hydrogen-terminated silicon (111) with one hydrogen atom on each outermost silicon atom, N atom (in N2, which has no bond to the surface; bonded to N; one of 2 alike) of reacted N2O (split into N2 (with no bond to the surface) and O (on Si)), coverage 0.87 × 10¹⁴ cm⁻²; r2SCAN+rVV10 (remark: other products may be lower); nitrogen–nitrogen bond length: 1.09 Å; height along the surface normal, measured from the adsorbate-free slab's topmost heavy atom: 3.5 Å
bare Rh(111) slab, N atom (in N2; bonded to N) of reacted N2O (split into N2 (on Rh) and O (on Rh)), coverage 1.01 × 10¹⁴ cm⁻²; r2SCAN+rVV10 (remark: other products may be lower); nitrogen–nitrogen bond length: 1.11 Å; height along the surface normal, measured from the adsorbate-free slab's topmost heavy atom: 3.2 Å
clean TiN(100) slab, N atom (bonded to N, and to Ti of the surface) of intact adsorbed N2O, coverage 0.86 × 10¹⁴ cm⁻²; r2SCAN+rVV10 (remark: at best metastable, as a reacted form is lower); nitrogen–nitrogen bond length: 1.20 Å; nitrogen–titanium bond distance to the surface: 2.25 Å; height along the surface normal, measured from the adsorbate-free slab's topmost heavy atom: 2.4 Å
wurtzite ZnO (P63mc, no. 186), complex formed by N replacing O and N replacing O, defect charge +2, C1 point symmetry; HSE06 at r2SCAN's lattice (remark: the structure may be metastable in r2SCAN; the structure changed as it relaxed); N-N bond distance at the defect site: 1.100 Å
bare W(110) slab, N atom (bonded to N, and to 3 W of the surface; one of 2 alike) of intact adsorbed N2, coverage 0.88 × 10¹⁴ cm⁻²; r2SCAN+rVV10; nitrogen–nitrogen bond length: 1.33 Å; shortest N–W bond length to the surface: 2.06 Å; longest adsorbate–surface N–W bond: 2.21 Å; height along the surface normal, measured from the adsorbate-free slab's topmost heavy atom: 1.3 Å
sapphire (Al2O3), complex formed by N replacing O and N replacing O, defect charge 0, C1 point symmetry; HSE06 at r2SCAN's lattice; N-N bond distance at the defect site: 1.653 Å
amorphous HfO2 with 6.7 OH per nm², N atom (bonded to N and O) of intact adsorbed N2O, coverage 0.84 per nm²; r2SCAN+rVV10 (remark: one small patch, and a learned potential made the glass); nitrogen–nitrogen bond length: 1.13 Å; bond distance R(N–O): 1.18 Å; height along the surface normal, measured from the adsorbate-free slab's topmost heavy atom: -0.9 Å
monoclinic ZrO2, complex formed by N replacing O and N replacing O, defect charge +4, O site with CN = 3, C1 point symmetry; DFT-r2SCAN; N-N bond distance at the defect site: 1.114 Å; net μ_spin: 0 μ_B
hexagonal GaN, N antisite on the Ga site, charge state +2, Cs symmetry; DFT-r2SCAN; shortest N–N bond length at the defect: 1.305 Å; net μ_spin: 0 μ_B
bare Pnma-NiSi(010) (shortest cell edge along b), N atom (in N2; bonded to N, and to Ni of the surface) of reacted N2O (split into N2 (on Ni) and O (on Si)), coverage 0.89 × 10¹⁴ cm⁻²; r2SCAN+rVV10 (remark: the thin slab distorts; the surface is metastable, as it has a lower form; other products may be lower); nitrogen–nitrogen bond length: 1.10 Å; nitrogen–nickel bond distance to the surface: 1.85 Å; height along the surface normal, measured from the adsorbate-free slab's topmost heavy atom: 2.2 Å
bare CoSi2(111), ending in a Si-Co-Si trilayer, N atom (in N2; bonded to N) of reacted N2O (split into N2 (on Co) and O (on Si)), coverage 0.91 per nm²; r2SCAN+rVV10 (remark: other products may be lower); nitrogen–nitrogen bond length: 1.11 Å; height along the surface normal, measured from the adsorbate-free slab's topmost heavy atom: 3.6 Å
amorphous SiO2 with 4.1 Si-CH3 per nm², N atom (in a molecule with no bond to the surface; bonded to N and C) of intact adsorbed benzotriazole, coverage 0.69 per nm²; r2SCAN+rVV10 (remark: one small patch, and a learned potential made the glass); nitrogen–nitrogen bond length: 1.29 Å; bond distance R(N–C): 1.38 Å; height along the surface normal, measured from the adsorbate-free slab's topmost heavy atom: -0.5 Å